Calculated properties

Calculations on InRh2P [Pmmn, #59] with r²SCAN yield a real part of the dielectric constant at a wavelength of 633 nm of -0.22 and an Im(ε) at 633 nm of 15.